Simulation summary

Crystal  Method  Remark  Hole injection barrier [eV]
Lu0.8Al0.2O1.5 on GaN  r2SCAN with hybrid band edges  a learned potential made the glass  1.271